DFT results

According to harmonic transition-state theory on rev-vdW-DF2, HCOOH* → COOH* + H* on Cp-precovered Ir(111) (1.9 Cp/nm²) (simulation cell of 1.61 nm² in the surface plane) (remark: this method missed its lab check on clean surfaces' barriers; the layer has a lower arrangement that the search missed) has a log10 of the forward rate constant in s⁻¹ (200 °C) of 8.4, a log10 of the forward rate constant in s⁻¹ (300 °C) of 9.2, a log10 of the forward rate constant in s⁻¹ (400 °C) of 9.7 and a log10 of the backward rate constant in s⁻¹ (300 °C, per site at unit coverages) of 1.9.

At the harmonic transition-state theory on rev-vdW-DF2 level, the reaction Al(N(CH3)2)(acac)* → Al(acac)* + N(CH3)2* on Al/Cu-terminated θ-CuAl2(101) (acac: acetylacetonate) (remark: this method missed its lab check on barriers) shows a log10 of the forward rate constant in s⁻¹ (200 °C) of 4.8, a log10 of the forward rate constant in s⁻¹ (300 °C) of 6.6, a log10 of the forward rate constant in s⁻¹ (400 °C) of 7.9 and a log10 of the backward rate constant in s⁻¹ (300 °C, per site at unit coverages) of 11.0.

At the harmonic transition-state theory on rev-vdW-DF2 level, the surface reaction AlCl3(ads) → AlCl2(ads) + Cl(ads) on Al/Rh-terminated RhAl(110) initially covered with PF3 at 3.0 per nm² (simulation cell of 1.01 nm² in the surface plane) (remark: this method missed its lab check on clean surfaces' barriers; the layer rearranges into a higher form than its reference, and a lower one may exist; no saddle was found on the path; may be too fast, as any rise to the separated fragments isn't counted) shows a log10 of the forward rate constant in s⁻¹ (200 °C) of 11.0, a log10 of the forward rate constant in s⁻¹ (300 °C) of 11.5, a log10 of the forward rate constant in s⁻¹ (400 °C) of 11.9 and a log10 of the reaction probability per collision from the gas (300 °C, if the layer doesn't block it) of 0.0.

According to harmonic transition-state theory on RPBE//rev-vdW-DF2, the reaction Cu(Me-amd)* → Cu* + Me-amd* on Al/Cu-terminated η2-CuAl(001) (axes b < c < a) (Me-amd: N,N'-dimethylacetamidinate) has a log10 of the forward rate constant in s⁻¹ (200 °C) of 9.2, a log10 of the forward rate constant in s⁻¹ (300 °C) of 9.8, a log10 of the forward rate constant in s⁻¹ (400 °C) of 10.2, a log10 of the backward rate constant in s⁻¹ (300 °C, per site at unit coverages) of 5.1 and a log10 of the reaction probability per collision from the gas (300 °C) of 0.0.

At the harmonic transition-state theory on r2SCAN+rVV10//rev-vdW-DF2 level, the dissociation of adsorbed AlF into adsorbed Al and F on the Al-terminated Ni2Al3(10-11) surface (remark: the same calculation in rev-vdW-DF2 missed its lab check on barriers) shows a log10 of the forward rate constant in s⁻¹ (200 °C) of 5.0, a log10 of the forward rate constant in s⁻¹ (300 °C) of 6.3, a log10 of the forward rate constant in s⁻¹ (400 °C) of 7.2, a log10 of the backward rate constant in s⁻¹ (300 °C, per site at unit coverages) of 4.4 and a log10 of the reaction probability per collision from the gas (300 °C) of 0.0.

At the harmonic transition-state theory on r2SCAN+rVV10//rev-vdW-DF2 level, the reaction Ni(acac)2* → Ni(CH3C(O)CHC(CH2)O)(acac)* + H* on Ni/Si-terminated NiSi(111) precovered with 3.9 I per nm² (1.54 nm² cell, acac: acetylacetonate) (remark: the same calculation in rev-vdW-DF2 missed its lab check on clean surfaces' barriers; may be too fast, as any rise to the separated fragments isn't counted) shows a log10 of the forward rate constant in s⁻¹ (200 °C) of -1.6, a log10 of the forward rate constant in s⁻¹ (300 °C) of 1.0, a log10 of the forward rate constant in s⁻¹ (400 °C) of 2.9 and a log10 of the reaction probability per collision from the gas (300 °C, if the layer doesn't block it) of -0.4.

At the harmonic transition-state theory on RPBE//rev-vdW-DF2 level, TaBr5* dissociation to TaBr4* + Br* over Al-precovered, Al-terminated Al3Ta(110) (17.2 adatoms/nm²) (simulation cell of 1.4 nm² in the surface plane) (remark: the saddle has no imaginary mode on a rigid slab; may be too fast, as any rise to the separated fragments isn't counted; the reactant is unbound in this method, so this means little) shows a log10 of the forward rate constant in s⁻¹ (200 °C) of 8.9, a log10 of the forward rate constant in s⁻¹ (300 °C) of 9.4 and a log10 of the forward rate constant in s⁻¹ (400 °C) of 9.8.

According to harmonic transition-state theory on r2SCAN+rVV10//rev-vdW-DF2, the reaction Mo((CH3)3CN)2(N(CH3)2)* → Mo((CH3)3CN)(N(CH3)2)* + (CH3)3CN* on Mo/Si-terminated tetragonal MoSi2(110) (remark: the same calculation in rev-vdW-DF2 missed its lab check on barriers; the saddle has no imaginary mode on a rigid slab) has a log10 of the forward rate constant in s⁻¹ (200 °C) of 5.8, a log10 of the forward rate constant in s⁻¹ (300 °C) of 7.0, a log10 of the forward rate constant in s⁻¹ (400 °C) of 7.8 and a log10 of the backward rate constant in s⁻¹ (300 °C, per site at unit coverages) of -3.1.